Calculated properties

| compound | case | method | remark | C_Q(¹⁷O) [MHz] | quadrupolar asymmetry parameter ηQ |
|---|---|---|---|---|---|
| a-InGaZnO4 (cooling rate 270 K/ps) | O atom (of a hydroxyl; neighbours In at 2.15 Å (which has 6 O), In at 2.23 Å (5 O); H at 0.963 Å; 0.96 Å from the defect) at interstitial H (charge -1; as a hydroxyl; nearest metals In at 2.7 Å, In at 2.8 Å, Ga at 3.2 Å, In at 3.5 Å and Zn at 3.5 Å) | r²SCAN | such values missed their lab check; a learned potential made the glass; it may ionize in a larger cell; metals trap two of the electrons, and in HSE06 such forms are almost never as stable as charge +1 | -7.29 | 0.64 |